Computed values

crystal; symmetry; system; experimental value; functional; work function [eV]
Fe-Rh compound Fe3Rh; I4/mmm, tetragonal; (103) face; -; r2SCAN; 3.9
holmium rhodium germanide HoRhGe2; Immm, orthorhombic; (100) face; -; r2SCAN; 4.3
sodium tantalum oxide NaTaO2; P63/mmc, hexagonal; (0001) face; -; r2SCAN; 2.5
(11-22)-oriented C40 tantalum disilicide surface; P6422, hexagonal; -; TaSi2 (P6222): work function = 4.71 eV (298 K); r2SCAN; 4.6
potassium palladium phosphide K2PdP2; Cmcm, orthorhombic; (021) face; -; r²SCAN+rVV10; 2.2
strontium calcium bismuth fluoride Sr6CaBi2F10; I4/mmm, tetragonal; (109) face; -; r2SCAN; 2.6
(0001)-oriented Zr2CCl2 surface; P-3m1, trigonal; -; -; r²SCAN+D4; 4.3
(001)-oriented Sr4Ge3N2 surface; P21/m, monoclinic; -; -; r²SCAN+rVV10; 3.1
barium nitride Ba3N; P63/mcm, hexagonal; (21-30) face; -; r²SCAN+rVV10; 2.6
Ca3PtP2; Pnma; (101) surface; -; r2SCAN; 2.6
(101)-oriented Si7As5 surface; P2/m, monoclinic; -; -; r2SCAN; 5.0
(100)-oriented orthorhombic Ag3Sn surface; -; -; -; r2SCAN; 4.5
silver telluride AgTe; Fm-3m, cubic; (311) face; -; r²SCAN+rVV10; 5.2
CsKAs; P63/mmc; (0001) surface; -; r²SCAN+rVV10; 1.8
(10-14)-oriented Ca3La4Si4S5 surface; R-3m, rhombohedral; -; -; r2SCAN; 2.4
YHf3S6; C2/m; (001) surface; -; r²SCAN+rVV10; 2.2